Simulation summary

Sb₂O₂ICl [#2]; an independent-particle absorption spectrum (r2SCAN, shifted to HSE06's gap); optical absorption edge taken at α = 1 μm⁻¹ 2.96 eV; high-frequency dielectric constant ε∞ in the independent-particle approximation 4.50; Abbe number 10.9; difference in optical absorption threshold between polarizations 0.80 eV; birefringence at 350 nm 0.669; index of refraction n for 350 nm light 2.51
Li₂SeCl₆ [#1], gap: HSE06, wavelength: 589, thickness: 500; r2SCAN+rVV10 with independent particles and HSE06's gap, where absorption reaches 1 per μm (remark: by direct transitions alone, 0.15 eV above the indirect gap); optical absorption edge taken at α = 1 μm⁻¹ 3.66 eV
ordered ReSe₁.₅S₀.₅ [#2], gap: HSE06, wavelength: 589, thickness: 500; r2SCAN+rVV10 with independent particles and HSE06's gap, where absorption reaches 1 per μm (remark: by direct transitions alone, 0.06 eV above the indirect gap); optical absorption edge taken at α = 1 μm⁻¹ 1.83 eV
InTaOBr₄ [#5]; r2SCAN+rVV10 with independent particles and HSE06's gap, where absorption reaches 1 per μm (remark: by direct transitions alone, 0.48 eV above the indirect gap); optical absorption edge taken at α = 1 μm⁻¹ 1.92 eV
TlAu(CN)₄ [#12], gap: own, wavelength: 589, thickness: 500; r2SCAN with independent particles and r2SCAN's gap, where absorption reaches 1 per μm (remark: by direct transitions alone, 0.20 eV above the indirect gap); optical absorption edge taken at α = 1 μm⁻¹ 4.52 eV
LuAuO₂ [#166], gap: HSE06, wavelength: 589, thickness: 500; r2SCAN+rVV10 with independent particles and HSE06's gap, where absorption reaches 1 per μm; optical absorption edge taken at α = 1 μm⁻¹ 3.47 eV
Li3Cu2In5O10 [P2/m]; r2SCAN with independent particles and HSE06's gap, where absorption reaches 1 per μm (remark: by direct transitions alone, 2.28 eV above the indirect gap); optical absorption edge taken at α = 1 μm⁻¹ 4.07 eV
SiClF2 [P-1], gap: HSE06, wavelength: 589, thickness: 500; r2SCAN with independent particles and HSE06's gap, where absorption reaches 1 per μm; optical absorption edge taken at α = 1 μm⁻¹ 2.89 eV
SnWO₄ (tin tungstate) [#15]; r2SCAN with independent particles and HSE06's gap, where absorption reaches 1 per μm (remark: by direct transitions alone, 0.07 eV above the indirect gap); optical absorption edge taken at α = 1 μm⁻¹ 3.49 eV
MgTiRuSn [#216]; an independent-particle absorption spectrum (r2SCAN, shifted to HSE06's gap); optical absorption edge taken at α = 1 μm⁻¹ 1.55 eV; high-frequency dielectric constant ε∞ in the independent-particle approximation 20.18; independent-particle birefringence Δn in the long-wavelength limit 0.000; independent-particle refractive index in the long-wavelength limit 4.49; difference in optical absorption threshold between polarizations 0.00 eV; theoretical absorption onset relative to the band gap 0.21 eV
chalcopyrite silver gallium selenide; r2SCAN+rVV10 with independent particles and r2SCAN+rVV10's gap, where absorption reaches 1 per μm; optical absorption edge taken at α = 1 μm⁻¹ 1.11 eV
CsSb₃Te₂ [#8]; r2SCAN+rVV10 with independent particles and HSE06's gap, where absorption reaches 1 per μm (remark: by direct transitions alone, 0.27 eV above the indirect gap); optical absorption edge taken at α = 1 μm⁻¹ 1.02 eV